Task: estimate the r2SCAN result for Mo(Bi) Σ3 (112)/[1-10] symmetric tilt grain boundary, bcc Mo host with Bi at the boundary (solute swapped for a Mo atom 1.4 Å from the plane of the boundary, one per 0.73 nm² of boundary area) (remark: this method missed its lab check).
Answer: energy of the segregated solute minus that of the solute on a substitutional site in bulk Mo -0.46 eV

Q: What does LC-ωPBE-D3(BJ)/SMD//B3LYP-D4 give for the Si-N hydrolysis reaction, assisted by H2PO4⁻, in aqueous etching of silicon nitride (modeled as a Si(OH)3-NH2 cluster) (3 additional explicit water molecules, 1 M etchant, associative pathway, not the lowest path found) (remark: this method missed its lab check; ωB97M-V's Si-N barriers are far below those from measured etch rates)?
A: The Gibbs energy of activation at 25 °C taken as the largest increase from the reactants or any preceding minimum is 30.5 kJ/mol.

Q: What does r2SCAN+rVV10 give for one Zn atom on free-standing monolayer GaS with one S vacancy in the upper face (remark: not checked against measurements; a lower state that displaces an atom of the sheet isn't counted)?
A: The barrier to cross the sheet from its most stable binding site is 1.64 eV.

Q: What does ωB97M-V//ωB97X-D3(BJ) give for an oxidative-addition intermediate in the homogeneous gas reaction between Ru(CH2CHCH2)2 and N2H4 that produces Ru(CH2CHCH2)2(NH2)2 (in the singlet state, with the new bonds and those yet to be cleaved) (remark: not checked against measurements)?
A: The H(298 K) − ΣH(free reactants, 298 K) is -93.8 kJ/mol.

Task: estimate the HSE06 result for Cd-site Re in CdTe (remark: a charge may not be stable).
Answer: zero-phonon line (ZPL) for electron capture at q = +2 1.36 eV, structural relaxation energy after a defect of charge +2 captures an electron 0.18 eV, avg. phonon energy (e⁻ capture at q = +2) 16 meV, Huang–Rhys factor (lower bound) for electron capture in the +2 charge state 10.9, classical CC-diagram barrier to nonradiative electron trapping by a defect of charge +2 1.99 eV and luminescence band maximum for radiative capture of an electron by the defect with charge +2 1.19 eV

Task: estimate the optB88-vdW//rev-vdW-DF2 result for the reaction Al(C2H5)3* → Al(C2H5)2* + C2H5* on Al-terminated γ-TiAl(110) precovered with 7.3 Br per nm² (A = 1.37 nm²) (remark: the same calculation in rev-vdW-DF2 missed its lab check on clean surfaces' barriers; the surface itself rearranges; the layer has a lower arrangement that the search missed; the saddle has no imaginary mode on a rigid slab; may include a further rebuilding of the surface; the saddle is mainly another motion than the bond's breaking).
Answer: energy barrier for the surface reaction from the adsorbed initial state 0.42 eV

Q: What does r2SCAN give for the 12 O atoms (those within 4 Å of the defect) at an O vacancy holding one H (charge +1; as H on metal; the missing O was bonded to 3 In; nearest metals In at 2.0 Å, In at 2.3 Å, In at 2.4 Å, In at 3.1 Å and In at 3.2 Å) in amorphous In-Zn-O with In:Zn = 2:1 (remark: not checked against measurements; a learned potential made the glass; the structure isn't a minimum in HSE06; without the cell's charged background, about 0.2 eV higher per unit of positive charge)?
A: The initial-state contribution to the mean oxygen 1s binding-energy shift from the same atoms in the absence of the defect is 0.13 eV.

Q: What does B3LYP-D4/C-PCM give for the first transition state in the aqueous cleavage of the Si-O bond of Si(OH)3-OB(OH)2 (a cluster model of borosilicate glass) by water (helped by NH3) (3 further explicit waters, etchant at 1 mol/L, associative path; at this point: Si-O forms and H transfer)?
A: The Si–O distance to the leaving group is 1.690 Å, the imaginary frequency magnitude is 140 1/cm, the Si···O distance for the bond being formed is 2.250 Å and the ∠(forming bond, bond to LG) is 176 deg.